Simulation summary

Task: estimate the ωB97M(2)//PBE0-D3(BJ) result for gaseous MnCl.
Answer: energy of the broken-symmetry quintet relative to the septet 51.6 kJ/mol

Q: What does PBE0-D3(BJ) give for gaseous MnBr?
A: The energy of the broken-symmetry quintet relative to the septet is 63.5 kJ/mol.

Q: What does r²SCAN-D4//PBE0-D3(BJ) give for gaseous MnF?
A: The energy of the broken-symmetry quintet relative to the septet is 78.7 kJ/mol.